First-principles data

Formula; Space group; Theory; Computed bandgap energy [eV]
NaLaTiO4; P4/nmm; HSE; 4.25
CsLaCuCl6; C2; HSE; 3.07
Mg₂MnPd₅; Pbam; r²SCAN; 0.00
NaInOSe; Pmc2₁; r²SCAN; 2.13
BaYCuTe3; Cmcm; HSE; 1.16
Cs₂NaAu₃(CN)₆; P6₃/mmc; HSE; 3.09
CaCu₃Se₃; R3̄; HSE; 0.00
K₃NaMo₂O₈; P3̄m1; HSE; 6.06
TlMn₂InBr₈; C2/m; HSE; 3.03
C₁₆H₁₂N₂O₄S; P1̄; HSE; 3.29
CmTc₂O₈; Fm3̄m; HSE; 0.00
FrLaTe₄; P4/nbm; r2SCAN+rVV10; 0.72